* orthorhombic Zr6TaIn5 [Cmmm]: DFT-r2SCAN ħω_p (intraband, unscreened) 2.58 eV, lowest of the three principal unscreened plasma energies 2.20 eV, lowest volume plasmon energy E_p 14.54 eV, total solar absorptance of an opaque surface 44 %, visible transmittance T_vis at a film thickness of 10 nm 22 %, hyperbolic bandwidth 0.00 eV
* Ti2Pt9Al [P4/mmm]: DFT-r2SCAN ħω_p (intraband, unscreened) 2.93 eV, total solar absorptance of an opaque surface 39 %, visible transmittance T_vis at a film thickness of 10 nm 9 %, hyperbolic bandwidth 0.00 eV, average interband ε₂ between 800 and 2500 nm 36
* orthorhombic ScZrAg [Cmcm]: DFT-r2SCAN ħω_p (intraband, unscreened) 3.28 eV, lowest of the three principal unscreened plasma energies 2.53 eV, lowest volume plasmon energy E_p 12.05 eV, quasi-static Q_LSPR (−ε_1/ε_2) at 633 nm 0.14, total solar absorptance of an opaque surface 39 %, visible transmittance T_vis at a film thickness of 10 nm 23 %
* UBC [Cmcm]: DFT-r2SCAN ħω_p (intraband, unscreened) 1.89 eV, lowest volume plasmon energy E_p 18.36 eV, quasi-static Q_LSPR (−ε_1/ε_2) at 633 nm 0.03, total solar absorptance of an opaque surface 48 %, visible transmittance T_vis at a film thickness of 10 nm 28 %, average interband ε₂ between 800 and 2500 nm 32